{"formula": "bare W(110) versus amorphous HfO2 with 6.7 OH per nm²", "case": "initial uptake of tetrakis(dimethylamido)hafnium after the inhibitor thiophene (100 Pa; a full layer wherever it stays), precursor at 10 Pa", "xc": "transition-state theory on optB88-vdW//r2SCAN+rVV10 (no better than guessing on published processes)", "remark": "r2SCAN+rVV10 missed its lab check on sticking probabilities; first steps on ideal surfaces, not a film's selectivity; one patch of a glass that a learned potential made; this approach missed its lab check on selectivity; uptake on W(110) is rough", "log10(R_W(110)/R_HfO2) for uptake at 150 °C": -9.1, "log10(R_W(110)/R_HfO2) for uptake at 250 °C": -9.4, "log10(R_W(110)/R_HfO2) for uptake at 350 °C": -9.6}